Computed values

Within binary-encounter-Bethe (BEB) theory on G0W0 levels//ωB97X-D3(BJ), gaseous Hdmae (name: 2-dimethylaminoethanol) (remark: not checked against measurements) is found to have a total electron-impact ionization cross section at 10 eV of 0.122 Å², a total electron-impact ionization cross section at 12 eV of 0.519 Å², a total electron-impact ionization cross section at 15 eV of 1.71 Å², a total electron-impact ionization cross section at 20 eV of 4.97 Å², a total electron-impact ionization cross section at 30 eV of 10.1 Å² and a total electron-impact ionization cross section at 50 eV of 14.7 Å².